{"formula": "GeAs4Se7", "sg": "P-3m1", "xc": "vdW-DF-cx", "formation energy [eV/atom]": -0.15}
{"formula": "9R perovskite barium metasilicate", "xc": "r²SCAN", "shear modulus [GPa]": 95, "Young's modulus [GPa]": 236}
{"formula": "AgGePS", "sg": "Pca21", "xc": "r²SCAN", "net magnetic moment [μB/atom]": 0.00}
{"formula": "K3ReN3", "sg": "P21/c", "xc": "r²SCAN", "calculated band gap [eV]": 2.02}
{"formula": "Ti₃AlNaO₈(010) surface", "sg": "No. 8", "xc": "r²SCAN", "adsorption energy of H2O on a metal or metalloid ion [eV]": -1.08, "adsorption energy of CO on a metal or metalloid ion [eV]": -0.28}
{"formula": "ordered Ba₂Ge₀.₅Si₀.₅S₄", "sg": "No. 26", "xc": "r2SCAN+rVV10", "density [g/cm³]": 4.08, "energy above competing phases [meV/atom]": 10, "cohesive energy [eV/atom]": 4.85}
{"formula": "PbMg₅Li₃Sb₃", "sg": "No. 160", "xc": "r2SCAN+rVV10", "bulk modulus [GPa]": 41}
{"formula": "MoCoCa₂O₆", "sg": "No. 14", "xc": "r2SCAN+U", "volume [Å³/atom]": 11.6}
{"formula": "Pd₆MnNb", "sg": "No. 123", "xc": "r²SCAN", "formation energy [eV/atom]": -0.40}
{"formula": "SrCa2O3", "sg": "P-3m1", "xc": "r²SCAN", "volume [Å³/atom]": 14.8}
{"formula": "MgCu₂SiSe₄", "sg": "No. 82", "xc": "DD-RSH-CAM with spin-orbit coupling", "calculated band gap [eV]": 2.74}
{"formula": "zinc-blende AlP", "sg": "F-43m", "xc": "the study of doping limits (r2SCAN+rVV10, against HSE06's band edges)", "n-type doping limit below the conduction-band bottom [eV]": -1.04, "p-type doping limit above the valence-band top [eV]": -0.06, "lower doping limit [eV]": -1.04}
{"formula": "In₅Ba₂P₅", "sg": "No. 62", "xc": "HSE", "calculated band gap [eV]": 0.86}
{"formula": "GaY₆Se₂S₃", "sg": "No. 12", "xc": "r2SCAN+rVV10", "density [g/cm³]": 5.23, "energy above competing phases [meV/atom]": 10, "cohesive energy [eV/atom]": 5.64, "states at Fermi level [per eV per atom]": 0.34}
{"formula": "ordered Cd₀.₈₇₅Zn₀.₁₂₅Te", "sg": "No. 216", "case": "Li_Cd", "xc": "the study of a defect (r2SCAN+rVV10, against HSE06's band edges)", "defect's formation energy in mid-gap, under the growth that favours it [eV]": 0.15, "defect's formation energy in mid-gap on its cheapest site, under the growth that favours it [eV]": 0.15}
{"formula": "MgNa₂Br₂Cl₂(100) surface", "sg": "No. 65", "xc": "r2SCAN+rVV10", "surface energy [J/m2]": 0.34}
{"formula": "SnHfO₄(111) surface", "sg": "No. 13", "xc": "r²SCAN", "surface energy [J/m2]": 1.47}
{"formula": "Mo3Si4", "sg": "I4/mmm", "case": "interstitial Cl", "xc": "r²SCAN", "remark": "with the framework broken", "binding energy of one added Cl atom [eV]": -6.40}
{"formula": "Pd₁₃Mo₃", "sg": "No. 38", "case": "Oᵢ", "xc": "r²SCAN", "binding energy of one added O atom [eV]": 1.23, "volume that one added O atom takes up [Å³]": 10.4, "change of the cell's net moment with one O atom added [μB]": 0.00}
{"formula": "WInO₄", "sg": "No. 13", "case": "neutral V_O, oxygen-rich environment", "xc": "r²SCAN", "formation energy [eV]": 4.22}
{"formula": "GaFeMnO₄", "sg": "No. 74", "xc": "r²SCAN", "density [g/cm³]": 5.38, "energy above competing phases [meV/atom]": 15, "cohesive energy [eV/atom]": 5.07}
{"formula": "Mn₂Ta(112̄2) surface", "sg": "No. 194", "xc": "r²SCAN", "surface energy [J/m2]": 2.52}
{"formula": "NbSiAs", "sg": "P4/nmm", "xc": "r²SCAN", "elongation of the equilibrium shape": 1, "flatness of the equilibrium shape": 1.79, "share of the equilibrium shape on its main form of face [%]": 37.5, "mean surface energy of the equilibrium shape [J/m²]": 1.44, "formation energy of a 5 nm particle [eV per atom]": -0.446, "sphericity of the equilibrium shape": 0.88}
{"formula": "In₅La", "sg": "No. 71", "xc": "r2SCAN+rVV10", "net magnetic moment [μB/atom]": 0.00}